Computed values

formula; space group; theory; result; observed
CsBiMoO5; P2/c; r²SCAN; "calculated density 5.18 g/cm^3; signed distance to the hull of all other phases (positive above) 60 meV atom⁻¹; E_coh per atom 4.77 eV/atom"; -
AgCuIr2Y4; P4/mmm; r²SCAN; "calculated density 9.07 g/cm^3; signed distance to the hull of all other phases (positive above) 26 meV atom⁻¹; E_coh per atom 5.30 eV/atom; DOS(E_F) 0.57 per eV per atom"; -
TaNi4Bi; P4/nmm; r²SCAN; "calculated density 11.21 g/cm^3; signed distance to the hull of all other phases (positive above) 5 meV atom⁻¹; E_coh per atom 5.03 eV/atom; DOS(E_F) 0.29 per eV per atom"; -
Li5CuO4; C2/m; r²SCAN; "calculated density 2.87 g/cm^3; signed distance to the hull of all other phases (positive above) 7 meV atom⁻¹; E_coh per atom 4.04 eV/atom"; -
half-Heusler IrTiAs; F-43m; r²SCAN; "calculated density 10.18 g/cm^3; signed distance to the hull of all other phases (positive above) -85 meV atom⁻¹; E_coh per atom 5.86 eV/atom"; -
Zr2Fe2GeSi; P-6; r²SCAN; "calculated density 6.95 g/cm^3; signed distance to the hull of all other phases (positive above) 23 meV atom⁻¹; E_coh per atom 5.51 eV/atom; DOS(E_F) 0.39 per eV per atom"; -
Na2Zn7Sn2As8; P42/nmc; r2SCAN+rVV10; "calculated density 5.33 g/cm^3; signed distance to the hull of all other phases (positive above) 15 meV atom⁻¹; E_coh per atom 2.71 eV/atom"; -
Cs8RaTi2O9; P1; r²SCAN; "calculated density 4.97 g/cm^3; signed distance to the hull of all other phases (positive above) 44 meV atom⁻¹; E_coh per atom 4.30 eV/atom"; -
Y2C2Te; I4_1/amd; r2SCAN+rVV10; "calculated density 5.56 g/cm^3; signed distance to the hull of all other phases (positive above) 45 meV atom⁻¹; E_coh per atom 6.25 eV/atom; DOS(E_F) 0.29 per eV per atom"; -
MnCoS2; I-42d; r²SCAN; "calculated density 3.80 g/cm^3; signed distance to the hull of all other phases (positive above) 7 meV atom⁻¹; E_coh per atom 4.27 eV/atom"; -
Al4CoSr; P6/mmm; r²SCAN; "calculated density 3.66 g/cm^3; signed distance to the hull of all other phases (positive above) 78 meV atom⁻¹; E_coh per atom 3.79 eV/atom; DOS(E_F) 0.26 per eV per atom"; -
B2O3; Cmcm; r²SCAN; "calculated density 2.32 g/cm^3; signed distance to the hull of all other phases (positive above) 35 meV atom⁻¹; E_coh per atom 6.69 eV/atom"; "B2O3 (amorphous): density 1.84 g/cm³ (293 K); B2O3 (phase not stated): cohesive energy 6.467 eV per atom (heats of formation)"
LiNi16IrO18; P-31m; r2SCAN+U; "calculated density 7.11 g/cm^3; signed distance to the hull of all other phases (positive above) 52 meV atom⁻¹"; -
Pd2Ca2Sb; Immm; r²SCAN; "calculated density 6.11 g/cm^3; signed distance to the hull of all other phases (positive above) 27 meV atom⁻¹; E_coh per atom 3.90 eV/atom; DOS(E_F) 0.26 per eV per atom"; -
Au3Nd2LaBa; Cmcm; r²SCAN; "calculated density 8.62 g/cm^3; signed distance to the hull of all other phases (positive above) 42 meV atom⁻¹; DOS(E_F) 0.91 per eV per atom"; -
Zn19Mg7Cu2Te27; Imm2; r²SCAN; "calculated density 5.17 g/cm^3; signed distance to the hull of all other phases (positive above) 27 meV atom⁻¹; E_coh per atom 2.62 eV/atom"; -